Compound; System; Theory; Remark; Result
OH-terminated α-cristobalite SiO2(101) with 4.9 single Si-OH groups per nm²; band of the O-H stretch of hydrogen-bonded OH bonded to Hf and Si (one mode per cell) at the reacting site before the step O-HfCl3* + N2H4 → O-HfCl2(NHNH2)* + HCl (earlier: HfCl4 binds at O-H and loses Cl as HCl), 1.6 nm² cell; r2SCAN+rVV10; such values missed their lab check in r2SCAN+rVV10; "harmonic vibrational frequency 3537 cm-1; harmonic vibrational frequency upon H-to-D isotopic substitution 2576 cm-1"
otherwise H-passivated Si(001)-(2×1) surface; band of the Ge-C stretch of CH3 bonded to Ge (one mode per cell) at the reacting site after the step SiH3CH3(g) → SiH3* + CH3* (at neighbouring atoms of two dimers in one row (bare Ge and bare Ge)), 2.4 nm² cell; GGA-PBEsol; the product may have lower forms; harmonic vibrational frequency 562 cm-1
m-hafnium dioxide; fluorine–hydrogen defect pair (F_i–H_i), charge +1, C1 symmetry, local vibrational mode: the 3rd highest of 3, a bend or wag of H across its bond to O; r²SCAN; may lie within the host's longitudinal optical band; "harmonic frequency 840 cm-1; harmonic LVM frequency with one ¹⁶O located 0.97 Å from the defect H replaced by ¹⁸O 838 cm-1"
beta-silicon nitride; carbon–carbon defect pair (C_N–C_Si), charge +2, C1 but nearly Cs symmetry, local vibrational mode: the highest of 3, shared by the defect's C and C; r²SCAN; -; "harmonic frequency 1341 cm-1; ω_harm (both defect ¹²C → ¹³C) 1299 cm-1"